Computed values

Task: estimate the r2SCAN meta-GGA result for a neutral vacancy on the Hf sublattice (3-fold site) in Hf₃SnN₂ (P6₃/mmc) (calculated in a cell of 36 atoms).
Answer: mean radial displacement of the defect's first coordination shell (positive outward) 0.042 Å and largest host-atom relaxation distance 0.111 Å

Q: What does r2SCAN meta-GGA give for a neutral Rb vacancy in RbAsO2 (Pbcm) (32-atom cell)?
A: The mean radial displacement of the defect's first coordination shell (positive outward) is 0.118 Å and the largest host-atom relaxation distance is 0.458 Å.

Q: What does r2SCAN meta-GGA give for a neutral vacancy on the Ge sublattice (site 1 of 4) in Ge₂Si₅ (Cm) (calculated in a cell of 42 atoms)?
A: The mean radial displacement of the defect's first coordination shell (positive outward) is -0.623 Å and the largest host-atom relaxation distance is 2.175 Å.

Task: estimate the r2SCAN meta-GGA result for a neutral vacancy on the Te sublattice (next to 1 Ag, 2 Ge and 3 La) in LaAgGeTe₃ (P2₁/m) (calculated in a cell of 24 atoms).
Answer: mean radial displacement of the defect's first coordination shell (positive outward) -0.269 Å and largest host-atom relaxation distance 1.147 Å

Task: estimate the r2SCAN+D3(BJ) result for neutral antisite Sn on the Pt sublattice in Sn₃Pt₂S₁₀ (P3̄m1) (calculated in a cell of 45 atoms).
Answer: mean radial displacement of the defect's first coordination shell (positive outward) 0.160 Å and largest host-atom relaxation distance 0.199 Å

Task: estimate the r2SCAN meta-GGA result for neutral antisite Mg on the Nb sublattice in MgNbPd₆ (P4/mmm) (calculated in a cell of 32 atoms).
Answer: mean radial displacement of the defect's first coordination shell (positive outward) 0.028 Å and largest host-atom relaxation distance 0.029 Å

Q: What does r2SCAN meta-GGA give for a neutral vacancy on the O sublattice (2-fold site) in ScAgCr₂O₈ (I4̄m2) (calculated in a cell of 36 atoms)?
A: The mean radial displacement of the defect's first coordination shell (positive outward) is 0.883 Å and the largest host-atom relaxation distance is 0.890 Å.

Task: estimate the r2SCAN meta-GGA result for a neutral Mg vacancy in MgMoPd6 (P4/mmm) (32-atom cell).
Answer: mean radial displacement of the defect's first coordination shell (positive outward) -0.017 Å and largest host-atom relaxation distance 0.027 Å

Q: What does r2SCAN meta-GGA give for a neutral Ag vacancy (site 5 of 5) in Ag9Cu (Pmmm) (40-atom cell)?
A: The mean radial displacement of the defect's first coordination shell (positive outward) is -0.038 Å and the largest host-atom relaxation distance is 0.051 Å.

Task: estimate the r2SCAN meta-GGA result for a neutral Zn vacancy (4-fold site) in Sr2PtZn3Ga4 (P-4m2) (30-atom cell).
Answer: mean radial displacement of the defect's first coordination shell (positive outward) -0.183 Å and largest host-atom relaxation distance 0.231 Å

Q: What does r2SCAN meta-GGA give for a neutral vacancy on the Al sublattice (site 3 of 3) in AgAl₆ (I4/mmm) (calculated in a cell of 35 atoms)?
A: The mean radial displacement of the defect's first coordination shell (positive outward) is -0.043 Å and the largest host-atom relaxation distance is 0.078 Å.

Task: estimate the DFT (PBEsol) result for a neutral vacancy on the Gd sublattice in Gd₃CuSnS₇ (P6₃) (calculated in a cell of 24 atoms).
Answer: mean radial displacement of the defect's first coordination shell (positive outward) 0.094 Å and largest host-atom relaxation distance 0.682 Å

Q: What does r2SCAN meta-GGA give for a neutral Sn-on-Zr antisite (15-fold site) in Zr5AlSn2 (C2/c) (32-atom cell)?
A: The mean radial displacement of the defect's first coordination shell (positive outward) is 0.031 Å and the largest host-atom relaxation distance is 0.217 Å.

Q: What does r2SCAN meta-GGA give for neutral antisite Si on the Ge sublattice (6-fold site) in HfGe₃Si₂N₈ (C2/m) (calculated in a cell of 28 atoms)?
A: The mean radial displacement of the defect's first coordination shell (positive outward) is -0.070 Å and the largest host-atom relaxation distance is 0.077 Å.

Task: estimate the DFT (PBEsol) result for neutral antisite Ba on the La sublattice in BaLaAuTe₃ (P2₁/m) (calculated in a cell of 24 atoms).
Answer: mean radial displacement of the defect's first coordination shell (positive outward) 0.118 Å and largest host-atom relaxation distance 0.305 Å

Q: What does r2SCAN meta-GGA give for a neutral vacancy on the Mo sublattice in TaW₂Mo (Fm3̄m) (calculated in a cell of 32 atoms)?
A: The mean radial displacement of the defect's first coordination shell (positive outward) is -0.019 Å and the largest host-atom relaxation distance is 0.019 Å.

Q: What does r2SCAN meta-GGA give for a neutral vacancy on the Al sublattice (site 2 of 4) in InAl₄P₂As₃ (Cm) (calculated in a cell of 30 atoms)?
A: The mean radial displacement of the defect's first coordination shell (positive outward) is -0.105 Å and the largest host-atom relaxation distance is 0.233 Å.

Q: What does r2SCAN meta-GGA give for neutral antisite Al on the Mg sublattice in MgLaGa₂Al (I4̄m2) (calculated in a cell of 25 atoms)?
A: The mean radial displacement of the defect's first coordination shell (positive outward) is -0.057 Å and the largest host-atom relaxation distance is 0.060 Å.

Task: estimate the r2SCAN meta-GGA result for a neutral Ge-on-Si antisite (site 3 of 5) in Sn2Si5C2Ge5 (P1) (28-atom cell).
Answer: mean radial displacement of the defect's first coordination shell (positive outward) 0.063 Å and largest host-atom relaxation distance 0.063 Å

Q: What does r2SCAN meta-GGA give for neutral antisite Cu on the Al sublattice in Cu₄Al₃ (R3̄) (calculated in a cell of 28 atoms)?
A: The mean radial displacement of the defect's first coordination shell (positive outward) is -0.010 Å and the largest host-atom relaxation distance is 0.075 Å.

Q: What does r2SCAN meta-GGA give for a neutral vacancy on the In sublattice (site 5 of 5) in In₅GaP₅As (Pmm2) (calculated in a cell of 24 atoms)?
A: The mean radial displacement of the defect's first coordination shell (positive outward) is -0.502 Å and the largest host-atom relaxation distance is 1.271 Å.

Q: What does r2SCAN meta-GGA give for neutral antisite W on the Zr sublattice in ZrWN₂ (P6̄m2) (calculated in a cell of 32 atoms)?
A: The mean radial displacement of the defect's first coordination shell (positive outward) is -0.090 Å and the largest host-atom relaxation distance is 0.321 Å.

Q: What does r2SCAN meta-GGA give for a neutral Ru-on-Al antisite (site 2 of 3) in Ru2CoNi2Al3 (R3m) (32-atom cell)?
A: The mean radial displacement of the defect's first coordination shell (positive outward) is 0.050 Å and the largest host-atom relaxation distance is 0.128 Å.

Task: estimate the r2SCAN meta-GGA result for a neutral vacancy on the Li sublattice in cubic lithium sulfide (calculated in a cell of 48 atoms).
Answer: mean radial displacement of the defect's first coordination shell (positive outward) 0.122 Å and largest host-atom relaxation distance 0.177 Å

Task: estimate the r2SCAN meta-GGA result for a neutral vacancy on the Ti sublattice (next to 2 In and 10 Ti) in Ti₅In (P6̄2m) (calculated in a cell of 36 atoms).
Answer: mean radial displacement of the defect's first coordination shell (positive outward) 0.018 Å and largest host-atom relaxation distance 0.166 Å

Task: estimate the r2SCAN meta-GGA result for a neutral vacancy on the La sublattice in LaAu₂Ge₂ (P4/nmm) (calculated in a cell of 40 atoms).
Answer: mean radial displacement of the defect's first coordination shell (positive outward) -0.013 Å and largest host-atom relaxation distance 0.061 Å

Task: estimate the r2SCAN meta-GGA result for a neutral vacancy on the Y sublattice (site 1 of 3) in Y₅ScSb₆ (C2/m) (calculated in a cell of 36 atoms).
Answer: mean radial displacement of the defect's first coordination shell (positive outward) -0.014 Å and largest host-atom relaxation distance 0.065 Å

Task: estimate the r2SCAN meta-GGA result for a neutral vacancy on the Si sublattice (site 7 of 10) in Sn₃GeSi₁₀ (R3m) (calculated in a cell of 42 atoms) (remark: doubtful: a label or description may not fit the structure that was computed).
Answer: mean radial displacement of the defect's first coordination shell (positive outward) -0.575 Å

Q: What does r2SCAN meta-GGA give for a neutral Hf vacancy in HfAuAg (I4mm) (27-atom cell)?
A: The mean radial displacement of the defect's first coordination shell (positive outward) is -0.048 Å and the largest host-atom relaxation distance is 0.219 Å.

Q: What does r2SCAN meta-GGA give for neutral antisite Ge on the P sublattice in tetragonal germanium phosphide (calculated in a cell of 32 atoms)?
A: The mean radial displacement of the defect's first coordination shell (positive outward) is 0.033 Å and the largest host-atom relaxation distance is 0.068 Å.

Task: estimate the r2SCAN meta-GGA result for a neutral vacancy on the N sublattice (site 1 of 5) in In₃Al₃N₅P (Cm) (calculated in a cell of 36 atoms).
Answer: mean radial displacement of the defect's first coordination shell (positive outward) 0.141 Å and largest host-atom relaxation distance 0.527 Å

Task: estimate the r2SCAN meta-GGA result for neutral antisite Pd on the Ag sublattice in Pd₆AuAg (P4/mmm) (calculated in a cell of 32 atoms).
Answer: mean radial displacement of the defect's first coordination shell (positive outward) -0.015 Å and largest host-atom relaxation distance 0.017 Å